Calculations on indium vanadate (space group Pbcn) with r²SCAN yield a formation energy per atom of -2.23 eV/atom. Calculations on WSiO4 (space group C2/m) with r²SCAN yield a magnetic moment per atom of 0.00 μB per atom. With r²SCAN, we obtain for AuFeSr₂S₄ (space group Pccm) a formation energy per atom of -1.31 eV/atom. Calculations on CsBAsO₄F (space group P2₁3) with HSEsol yield a volume per atom of 15.4 Å3/atom.